DFT results

r2SCAN+rVV10 run on CuFrS3 [C2/c, monoclinic] finished: hole mass (at 6° from c) = 0.76 m_e, hole mass (at 6° from the normal to the bc plane) = 1.1 m_e, hole mass (along b) = 5.2 m_e
r2SCAN+rVV10 run on K4Ac3NpS8 [R-3m] finished: hole mass (in the ab plane) = 3.1 m_e